formula	case	theory	remark	energy relative to the wurtzite film [meV per formula unit]
layered hexagonal (held flat) ZnO with Be on 25% of the cation sites	clamped to the wurtzite phase's (0001) plane at 0% biaxial strain, one quasi-random Zn36Be12O48 cell	r²SCAN+rVV10	not checked against measurements	235.4
AlN:Y (33.3 cat%), layered hexagonal structure with the layers fixed flat	epitaxial constraint: wurtzite-phase (0001), biaxial strain +3%, single quasirandom configuration, Al₃₂Y₁₆N₄₈	PBEsol	not checked against measurements	155.8
Mg/Si co-substituted AlN in the layered hexagonal phase, kept flat, with cation-site fractions of 8.33% and 8.33%, respectively	epitaxial constraint: wurtzite-phase (0001), biaxial strain +3%, single quasirandom configuration, Al₄₀Mg₄Si₄N₄₈	r²SCAN+rVV10	not checked against measurements	209.2
GaN:Gd (33.3 cat%), layered hexagonal structure with the layers fixed flat	epitaxial constraint: wurtzite-phase (0001), biaxial strain -2%, single quasirandom configuration, Ga₃₂Gd₁₆N₄₈	HSE06 on r²SCAN+rVV10 geometries	not checked against measurements	391.0
Zn/Hf co-substituted GaN in the layered hexagonal phase, kept flat, with cation-site fractions of 8.33% and 8.33%, respectively	epitaxial constraint: wurtzite-phase (0001), biaxial strain -2%, single quasirandom configuration, Ga₄₀Zn₄Hf₄N₄₈	PBEsol	not checked against measurements	528.9
Mg/Si co-substituted AlN in the layered hexagonal phase, kept flat, with cation-site fractions of 16.7% and 16.7%, respectively	epitaxial constraint: wurtzite-phase (0001), biaxial strain +3%, single quasirandom configuration, Al₃₂Mg₈Si₈N₄₈	r²SCAN+rVV10	not checked against measurements	236.5
Zn/Zr co-substituted AlN in the layered hexagonal phase, kept flat, with cation-site fractions of 8.33% and 8.33%, respectively	epitaxial constraint: wurtzite-phase (0001), biaxial strain +3%, single quasirandom configuration, Al₄₀Zn₄Zr₄N₄₈	r²SCAN+rVV10	not checked against measurements	171.9
layered hexagonal (held flat) AlN with Zn on 8.33% of the cation sites and Ti on 8.33% of the cation sites	clamped to the wurtzite phase's (0001) plane at -2% biaxial strain, one quasi-random Al40Zn4Ti4N48 cell	LDA	not checked against measurements	483.4
planar-constrained hexagonal h-AlN doped with Hf on 6.25% of cation sites and charge-balanced by 2.08% cation vacancies	epitaxial constraint: wurtzite-phase (0001), biaxial strain +3%, single quasirandom configuration, Al₄₄Hf₃N₄₈	r²SCAN+rVV10	not checked against measurements	163.1
GaN:In (16.7 cat%), layered hexagonal structure with the layers fixed flat	epitaxial constraint: wurtzite-phase (0001), biaxial strain -2%, single quasirandom configuration, Ga₄₀In₈N₄₈	r²SCAN+rVV10	not checked against measurements	646.5
planar-constrained hexagonal h-Al₀.₇₅Sc₀.₂₅N doped with Hf on 6.25% of cation sites and charge-balanced by 2.08% cation vacancies	epitaxial constraint: wurtzite-phase (0001), biaxial strain -2%, single quasirandom configuration, Al₃₂Sc₁₂Hf₃N₄₈	r²SCAN	not checked against measurements	325.7
layered hexagonal (held flat) AlN with Ca on 8.33% of the cation sites and Hf on 8.33% of the cation sites	clamped to the wurtzite phase's (0001) plane at +3% biaxial strain, one quasi-random Al40Ca4Hf4N48 cell	LDA	not checked against measurements	139.6
Ca/Si co-substituted GaN in the layered hexagonal phase, kept flat, with cation-site fractions of 16.7% and 16.7%, respectively	epitaxial constraint: wurtzite-phase (0001), biaxial strain -2%, single quasirandom configuration, Ga₃₂Ca₈Si₈N₄₈	PBEsol	not checked against measurements	503.3
planar-constrained hexagonal h-AlN doped with Si on 6.25% of cation sites and charge-balanced by 2.08% cation vacancies	epitaxial constraint: wurtzite-phase (0001), biaxial strain -2%, single quasirandom configuration, Al₄₄Si₃N₄₈	r²SCAN	not checked against measurements	558.8
GaN:Lu (33.3 cat%), layered hexagonal structure with the layers fixed flat	epitaxial constraint: wurtzite-phase (0001), biaxial strain -3%, single quasirandom configuration, Ga₃₂Lu₁₆N₄₈	HSE06 on r²SCAN+rVV10 geometries	not checked against measurements	447.3
Mg/Ti co-substituted AlN in the layered hexagonal phase, kept flat, with cation-site fractions of 16.7% and 16.7%, respectively	epitaxial constraint: wurtzite-phase (0001), biaxial strain -1%, single quasirandom configuration, Al₃₂Mg₈Ti₈N₄₈	LDA	not checked against measurements	289.0
Ca/Si co-substituted GaN in the layered hexagonal phase, kept flat, with cation-site fractions of 8.33% and 8.33%, respectively	epitaxial constraint: wurtzite-phase (0001), biaxial strain -2%, single quasirandom configuration, Ga₄₀Ca₄Si₄N₄₈	PBEsol	not checked against measurements	592.9
Zn/Si co-substituted GaN in the layered hexagonal phase, kept flat, with cation-site fractions of 8.33% and 8.33%, respectively	epitaxial constraint: wurtzite-phase (0001), biaxial strain 0%, single quasirandom configuration, Ga₄₀Zn₄Si₄N₄₈	PBEsol	not checked against measurements	523.2
Zn/Zr co-substituted AlN in the layered hexagonal phase, kept flat, with cation-site fractions of 16.7% and 16.7%, respectively	epitaxial constraint: wurtzite-phase (0001), biaxial strain -3%, single quasirandom configuration, Al₃₂Zn₈Zr₈N₄₈	r²SCAN+rVV10	not checked against measurements	509.2